First-principles data

[rev-vdW-DF2] solid Al(iPr-guan)2(NMe2), C2/c molecular crystal with 2 formula units in the primitive unit cell: mean Al-N bond length = 1.967 Å, shortest intermolecular C-H contact = 2.85 Å, shortest intermolecular H-H contact = 2.29 Å, shortest intermolecular C-C contact = 3.61 Å
[PBE0-D3(BJ)//ωB97X-D3(BJ)] the gas-phase dissociative electron attachment e⁻ + GaMe(vinyl) → Ga(vinyl) + CH3⁻ (remark: not checked against measurements): thermochemical threshold energy at 0 K = 1.50 eV